First-principles data

Within r2SCAN+rVV10 on rev-vdW-DF2 geometries, an ordered monolayer of the carboxylic acid C7H5F9O2 (R-COOH → RCOO* + ½ H2, R = 1H,1H,2H,2H-perfluorohexyl) on Ni(111) (clean surface) (3.21 molecules per square nanometre, with 1 in the computational cell) (remark: not checked against measurements) is found to have a per-molecule reaction energy ΔE_r (from the uncoated surface and gaseous reactant, ΔE_r < 0 favorable) of -1.61 eV and a Φ_bare of 5.01 eV.
An ordered monolayer of the carboxylic acid C13H23F3O2 (R-COOH → RCOO* + ½ H2, R = 12,12,12-trifluorododecyl) on bare Ag(111) (4.63 molecules per nm², 1 per cell) was studied in BEEF-vdW on rev-vdW-DF2 geometries (remark: not checked against measurements), where its per-molecule reaction energy ΔE_r (from the uncoated surface and gaseous reactant, ΔE_r < 0 favorable) equals -0.75 eV and its Φ_bare equals 4.65 eV.
An ordered monolayer of the phosphonic acid C7H9O3P (R-PO(OH)2 → RPO3H* + ½ H2, R = benzyl) on bare Rh(111) (3.22 molecules per nm², 1 per cell) was studied in optB88-vdW on rev-vdW-DF2 geometries (remark: not checked against measurements), where its per-molecule reaction energy ΔE_r (from the uncoated surface and gaseous reactant, ΔE_r < 0 favorable) equals -2.13 eV.